Calculated properties

formula & symmetry & method & result \\
\hline
Al3Au4ScLa2 & P-4m2 & r²SCAN & mean Bader basin volume (La) 23.1 Å³; mean Bader basin volume (Sc) 11.9 Å³; mean Bader basin volume (Au) 32.1 Å³; mean Bader basin volume (Al) 10.2 Å³ \\
CrTl2LiF6 & Fm-3m & r2SCAN+U & effective density of valence states at 300 K 1.6e+20 per cm³; distance to the next valence band of its spin 0.07 eV; distance to the valence top of the other spin 0.46 eV \\